Simulation summary

Mn2Co4InSn (R-3m), double counting: fixed, bands: r2scan, kelvin: 600 | r2SCAN+DMFT at 600 K with a fixed double counting, paramagnetic, with an assumed rate for phonons | ρ_DMFT(600 K) 196 μΩ cm | paramagnetic-state thermoelectric power at 600 K from dynamical mean-field theory -9 μV/K
CrMnSi4 (P4/mmm) | r2SCAN+DMFT at 600 K with a fixed double counting, paramagnetic, with an assumed rate for phonons (remark: with mostly assumed scattering) | ρ_DMFT(600 K) 253 μΩ cm | Seebeck coefficient S at T = 600 K from dynamical mean-field theory -25 μV/K
Co5CdIn10 (P2/m) | r2SCAN+DMFT at 600 K with a fixed double counting, paramagnetic, with an assumed rate for phonons (remark: with mostly assumed scattering) | ρ_DMFT(600 K) 245 μΩ cm | paramagnetic-state thermoelectric power at 600 K from dynamical mean-field theory -33 μV/K
NiVO2 (P2_1/m), double counting: following, bands: r2scan, kelvin: 600 | r2SCAN+DMFT at 600 K, paramagnetic, with an assumed rate for phonons | ρ_DMFT(600 K) 235 μΩ cm
Sc2Co (I4/mcm), double counting: fixed, bands: r2scan, kelvin: 600 | r2SCAN+DMFT at 600 K with a fixed double counting, paramagnetic, with an assumed rate for phonons (remark: with mostly assumed scattering) | ρ_DMFT(600 K) 58 μΩ cm | Seebeck coefficient S at T = 600 K from dynamical mean-field theory 21 μV/K
Ba4MnNb3O12 (Im-3m), double counting: following, bands: r2scan, kelvin: 600 | r2SCAN+DMFT at 600 K, paramagnetic, with an assumed rate for phonons | ρ_DMFT(600 K) 397 μΩ cm | Seebeck coefficient S at T = 600 K from dynamical mean-field theory -10 μV/K
CrPd2 (Immm), double counting: fixed, bands: r2scan, kelvin: 600 | r2SCAN+DMFT at 600 K with a fixed double counting, paramagnetic, with an assumed rate for phonons | ρ_DMFT(600 K) 58 μΩ cm | Seebeck coefficient S at T = 600 K from dynamical mean-field theory -34 μV/K
VPd3 (P6_3/mmc), double counting: fixed, bands: r2scan, kelvin: 600 | r2SCAN+DMFT at 600 K with a fixed double counting, paramagnetic, with an assumed rate for phonons | ρ_DMFT(600 K) 101 μΩ cm